DFT results

[HSE06 on r²SCAN geometries] non-crystalline InGaZnO4 formed by cooling at 3 kelvin per picosecond, Zn atom (bonded to 5 O; 3.11 Å from the defect) at interstitial H (charge -1; as H on metal; nearest metals In at 1.9 Å, In at 2.0 Å, Ga at 2.7 Å, Ga at 2.8 Å and Zn at 3.0 Å) (remark: such values missed their lab check; a learned potential made the glass; usually not the lowest form at this charge; the sign means little, as η is near 1): quadrupole coupling C_Q of ⁶⁷Zn = 19.4 MHz